DFT results

* tetragonal CdZn2SSe2(100) (I-4m2, tetragonal), t_film = 10.0 Å: r2SCAN+D4 electron affinity 3.9 eV
* cubic potassium strontium rhodium hydride KSrRhH6 (F-43m, cubic), neutral H monovacancy (V_H), 36-atom host supercell, chemical potentials taken from the elemental phases: HSE06 hybrid DFT (remark: doubtful: it includes the strain energy of another functional's geometry) formation energy 1.4 eV
* trigonal cesium indium bismuth hydride CsInBiH (P3m1, trigonal): PET-MAD-S 1.6 (machine-learned potential) bulk modulus 21 GPa
* tetragonal tantalum germanide Ta3Ge2 (P4/mbm, tetragonal), neutral Ta monovacancy (V_Ta) (6-fold site), periodic cell with 30 atoms: DFT (PBEsol) density of states within about 0.4 eV of the Fermi level 0.425 states/eV per atom
* orthorhombic Sr2Au4InSn3 intermetallic (C222, orthorhombic), Pt substitutional on Au (Pt_Au) (site 2 of 3), 1 out of 12: mBEEF density of states within about 0.4 eV of the Fermi level 0.405 states/eV per atom
* rhombohedral sodium barium arsenide Na4BaAs2 (R-3m, rhombohedral): PET-OMAD-S+D3(BJ) (machine-learned potential) bulk modulus 30 GPa
* hexagonal Zr3RhCo2Ga3 intermetallic (P-62m, hexagonal), (10-10) facet, t_film = 6.0 Å: r2SCAN meta-GGA work function 3.8 eV
* tetragonal ScRhPtIn intermetallic (I-4m2, tetragonal), (100) facet, t_film = 10.7 Å: r2SCAN meta-GGA density of states within about 0.2 eV of the Fermi level 0.411 states/eV per atom
* triclinic InPS2Se2 (P1, triclinic): r2SCAN meta-GGA calculated widest gap near the Fermi level 2.236 eV, calculated gap between filled and empty levels 2.236 eV
* orthorhombic Ti2Co7 intermetallic (Fmmm, orthorhombic): SevenNet-l3i5 (machine-learned potential) lowest optical phonon at the zone centre (negative if imaginary) 83.82 cm⁻¹
* perovskite strontium stannate (Pnma, orthorhombic), Rb substitutional on Sr (Rb_Sr), 1 out of 8: HSE06 hybrid DFT (remark: doubtful: the cell isn't fully relaxed) calculated widest gap near the Fermi level 2.986 eV, calculated gap between filled and empty levels 0.154 eV, net spin moment of the cell 1 μB, largest spin moment on one atom 0.320 μB [experimental value: undoped SrSnO3 (Pnma): band gap 4.16 eV]
* orthorhombic LiLa2O3H (Immm, orthorhombic), Zr substitutional on La (Zr_La), 10% Zr doping: r2SCAN meta-GGA lattice constant a 3.536 Å, lattice constant b 3.738 Å, lattice constant c 12.83 Å, mean distance from the doped site to its 9 nearest neighbours 2.405 Å, change in volume per atom -2.402 %
* orthorhombic zirconium copper gallium selenide ZrCuGaSe3(010) (Cmcm, orthorhombic), t_film = 13.4 Å: r2SCAN meta-GGA ionization potential 4.7 eV
* tetragonal CaTaNi6 intermetallic (P4/mmm, tetragonal): r2SCAN meta-GGA density of states within about 0.4 eV of the Fermi level 0.817 states/eV per atom
* tetragonal ytterbium nickel phosphide YbNi4P2(001) (P4_2/mnm, tetragonal), t_film = 5.3 Å: r2SCAN+rVV10 density of states within about 0.2 eV of the Fermi level 1.100 states/eV per atom
* tetragonal NiAl4 intermetallic (I4/mmm, tetragonal), (110) facet, t_film = 5.9 Å: DFT (PBEsol) (remark: doubtful) density of states within about 0.2 eV of the Fermi level 0.461 states/eV per atom
* W3VS7Te (P3m1), neutral W vacancy (site 3 of 3), 36-atom cell: r2SCAN+D3(BJ) mean outward shift of the defect site's first shell of neighbours 0.028 Å, largest shift of a host atom 0.329 Å
* Ba2P7I (P21/m), S substituting for P (site 5 of 5), 1 in 28: HSE06 hybrid DFT calculated widest gap near the Fermi level 0.947 eV, calculated gap between filled and empty levels 0.947 eV, net spin moment of the cell 1 μB, largest spin moment on one atom 0.198 μB
* cubic barium tin titanium oxide Ba2SnTiO6 (Fm-3m, cubic): DFT (PBEsol) volume 13 Å³/atom
* cubic iron aluminum silicide Fe2Al3Si (Fd-3m, cubic), Ge substitutional on Al (Ge_Al), 1 out of 12: DFT-LDA density of states within about 0.4 eV of the Fermi level 0.577 states/eV per atom
* cubic CrAsSe (P2_13, cubic): HSE06 hybrid DFT lattice constant a 6.117 Å
* tetragonal CoPd2Al3 intermetallic (P4/mmm, tetragonal), Ru substitutional on Co (Ru_Co), 1 out of 4: HSE06 hybrid DFT (remark: doubtful: it relaxed to a cell whose proportions differ from the given one's by over 8%) density of states within about 0.4 eV of the Fermi level 0.250 states/eV per atom, spin polarisation near the Fermi level 13.84 %, net spin moment of the cell 4.342 μB, largest spin moment on one atom 1.599 μB
* orthorhombic copper indium silicide Cu6InSi (Pmm2, orthorhombic), neutral In monovacancy (V_In), 32-atom host supercell, chemical potentials taken from the elemental phases: DFT-LDA (remark: doubtful: it includes the strain energy of another functional's geometry) formation energy 2.4 eV
* monoclinic Zn4S3Se (Cm, monoclinic): r2SCAN meta-GGA volume 20 Å³/atom
* tetragonal Zr5RuCo4 intermetallic (P4/mmm, tetragonal), (110) facet, t_film = 9.0 Å: r2SCAN+rVV10 (remark: doubtful: it includes the strain energy of another functional's geometry) surface energy 2.3 J/m2
* trigonal PtPdTe3Se (P3m1, trigonal), two-dimensional crystal, 3-layer: HSE06+D3(BJ) density of states within about 0.2 eV of the Fermi level 0.363 states/eV per atom
* orthorhombic HfPdGa2 intermetallic (Pnma, orthorhombic), (100) facet, t_film = 16.3 Å: SCAN+rVV10 work function 4.4 eV
* cubic lanthanum oxide, Pb substitutional on La (Pb_La) (site 1 of 2), 1 out of 16: DFT (PBEsol) lattice constant a 11.27 Å, mean distance from the doped site to its 6 nearest neighbours 2.421 Å, change in volume per atom -0.280 %
* As2Te3 (P-1): PBE0 calculated widest gap near the Fermi level 0.943 eV, calculated gap between filled and empty levels 0.943 eV [experimental value: As2Te3 (monoclinic, C2/m): band gap 1.0 eV (0 K)]
* tetragonal magnesium zinc oxide MgZn3O4(100) (I4/mmm, tetragonal), t_film = 10.6 Å: HSE06 hybrid DFT surface energy 0.8 J/m2
* orthorhombic zinc vanadium oxide ZnVO3(010) (Cmcm, orthorhombic), t_film = 20.3 Å: DFT (PBEsol) ionization potential 5.1 eV
* BaSrAg2Te2F2 (P4mm), Y substituting for Sr, 1 in 4: DFT (PBEsol) substitution energy 1.7 eV